C$_{14}$H$_{10}$Br$_2$HgN$_4$S$_2$ (C2/c, no. 15); r2SCAN+rVV10; c-axis hole effective mass 1.4 m_e; hole effective mass along a* 16 m_e; m*$_h$,b 20 m_e
Cu$_2$Zn (I4$_1$/amd, no. 141); r²SCAN; hyperbolic bandwidth 0.00 eV; interband ε$_2$ averaged over 800–2500 nm 11